Computed values

LDA predicts that the (010) surface of AgSe [C2/c] (4.1 Å film) has a mean distance to the nearest neighbour of 2.554 Å, a distance between the film's outermost nuclei of 2.005 Å and a shortest distance between two atoms of 2.554 Å. PBE gives hexagonal palladium silicide [P-62m] a density of states within about 0.2 eV of the Fermi level of 0.224 states/eV per atom. MACE-MPA-0 (machine-learned potential) predicts that an Al dopant on a Ni site in Heusler MnNi2Sb (substituted fraction x = 1/16) has a substitution energy of 1.12 eV. PBE gives a neutral O interstitial in ZnIn2Se4 [I-4] (under -1% of biaxial strain in the (001) plane, 35-atom cell, from the pure elements) a defect formation energy of -0.13 eV.